Simulation summary

Compound & Space group & Method & Remark & Result \\
\hline
trigonal F3Lu & P-3m1 & r2SCAN & - & field gradient Vzz (Lu) -13.8 ×10²¹ V/m²; field gradient's asymmetry (Lu) 0.00; quadrupole coupling size (Lu) 1169 MHz; highest NQR line (Lu) 250 MHz \\
tetragonal Fe2Si2Th & I4/mmm & r2SCAN & With all its spins parallel, the crystal lies 43 meV per spin above this order in r2SCAN, which is far less than in the model. So its spins don't follow the model, and none of these values can be relied on & mean spins with what they induce (Fe) 2.16 μB \\
monoclinic Ce2N6NdY3 & C2/m & r2SCAN & - & energy of formation -1.80 eV per atom \\
Ba3ZnGe2O8 & P-3m1 & r2SCAN & - & electron mass (in the ab plane) 0.37 m_e; electron mass (along c) 0.44 m_e \\
rhombohedral Ga2Nb3S6 & R32 & r2SCAN+rVV10 & - & bulk modulus 38 GPa \\
orthorhombic FeFr2Se2 & Ibam & r2SCAN+rVV10 & - & energy above hull 30 meV/atom; density 6.09 g/cm³; formation energy with spin-orbit coupling -1.009 eV/atom \\
Sr2MgAg7 & P-4m2 & r2SCAN & - & unscreened plasma energy of free electrons 5.06 eV; least unscreened plasma energy over polarisations 4.85 eV; lowest plasmon 3.73 eV; width of clear window above plasmon 0.00 eV; plasmonic quality −ε1/ε2 at 633 nm 1.7; sunlight absorbed by an opaque piece 22 % \\
tetragonal Co2Hf3Ir & P4/mmm & r2SCAN & - & states at the Fermi level per eV per atom of its element (Hf 5d) 0.57; states at the Fermi level per eV per atom of its element (Co 3d) 0.18; states at the Fermi level per eV per atom of its element (Ir 5d) 0.58 \\
barium monoferrite (BaFe2S4) & - & r2SCAN & - & distance to the next valence band of its spin 0.20 eV \\
orthorhombic BIrLa & Cmce & r2SCAN & - & states at the Fermi level per eV per atom of its element (La 5d) 0.63; states at the Fermi level per eV per atom of its element (La 4f) 0.080; states at the Fermi level per eV per atom of its element (Ir 5d) 0.25; states at the Fermi level per eV per atom of its element (B 2p) 0.25 \\
Sr3Au4 & Immm & r2SCAN & - & absorption of a small sphere in water (400 to 700 nm) 25 μm²/μm³; absorption of a small sphere in water (700 to 1350 nm) 11 μm²/μm³ \\
La8ZnIn3 & Cmc21 & r2SCAN & - & mean Bader basin volume (La) 28.8 Å³; mean Bader basin volume (Zn) 31.9 Å³; mean Bader basin volume (In) 40.7 Å³ \\